{"formula": "trigonal Ba2SrTi3O9 (barium strontium titanium oxide)", "sg": "P-3m1", "xc": "MACE-MPA-0 (machine-learned potential)", "G_Hill [GPa]": 105.4, "E_Hill [GPa]": 262.9, "C11 [GPa]": 321.9, "C12 [GPa]": 104.1, "C13 [GPa]": 94.60, "C33 [GPa]": 328.8}
{"formula": "monoclinic Mg4ZnSe5 (magnesium zinc selenide)", "sg": "C2/m", "xc": "MACE-MPA-0 (machine-learned potential)", "G_Hill [GPa]": 39.50, "E_Hill [GPa]": 98.09, "polycrystalline Poisson's ratio ν (Hill average)": 0.241, "longitudinal wave velocity of the polycrystalline aggregate [km/s]": 5.071, "v_t (polycrystal) [km/s]": 2.960, "elastic Debye temperature θ_D [K]": 356.9}
{"formula": "tetragonal SrBaGe2O6", "sg": "P4/mmm", "xc": "r²SCAN", "G_Hill [GPa]": 128.5, "E_Hill [GPa]": 311.7, "C11 [GPa]": 300.5, "C12 [GPa]": 123.5, "C13 [GPa]": 119.5}
{"formula": "monoclinic Sb3B5As8", "sg": "Pm", "xc": "PET-MAD-S 1.6 (machine-learned potential)", "G_Hill [GPa]": 18.02, "E_Hill [GPa]": 44.87, "polycrystalline Poisson's ratio ν (Hill average)": 0.245, "longitudinal wave velocity of the polycrystalline aggregate [km/s]": 3.249, "v_t (polycrystal) [km/s]": 1.888, "elastic Debye temperature θ_D [K]": 226.4}
{"formula": "orthorhombic NbTaSrLi2O7", "sg": "Cmmm", "xc": "SevenNet-l3i5 (machine-learned potential)", "G_Hill [GPa]": 70.80, "E_Hill [GPa]": 174.6, "maximum phonon frequency at Γ (simulation cell) [cm^-1]": 866.6, "ΔE vs. I4mm order [meV per atom]": 0.599}
{"formula": "cubic CsKNiF6 (cesium potassium nickel fluoride)", "sg": "F-43m", "xc": "PET-OMAD-S+D3(BJ) (machine-learned potential)", "G_Hill [GPa]": 8.07, "E_Hill [GPa]": 21.50, "C11 [GPa]": 31.64, "C12 [GPa]": 16.06, "C44 [GPa]": 8.27}
{"formula": "orthorhombic In2GaAs3 (indium gallium arsenide)", "sg": "Imm2", "case": "in the In2GaSb3 lattice", "xc": "GGA-PBEsol", "G_Hill [GPa]": 22.77, "E_Hill [GPa]": 47.25, "polycrystalline Poisson's ratio ν (Hill average)": 0.038, "longitudinal wave velocity of the polycrystalline aggregate [km/s]": 3.259, "v_t (polycrystal) [km/s]": 2.259, "elastic Debye temperature θ_D [K]": 229.2}
{"formula": "cubic RbCaCl3 (rubidium calcium chloride)", "sg": "Pm-3m", "xc": "LDA", "G_Hill [GPa]": 15.29, "E_Hill [GPa]": 39.67, "C11 [GPa]": 76.49, "C12 [GPa]": 10.55, "C44 [GPa]": 8.62}